Task: estimate the PBEsol+DMFT result for In2CrZr3C2 in No. 156.
Answer: largest persistent d-electron local moment in the paramagnet 1.423 μB, largest instantaneous d-shell moment m_inst 2.419 μB and effective mass enhancement 2.085

Q: What does PBEsol+DMFT give for InGaFe6 in No. 123 (on the lattice of Fe6GaAl)?
A: The largest persistent d-electron local moment in the paramagnet is 1.734 μB and the largest instantaneous d-shell moment m_inst is 2.281 μB.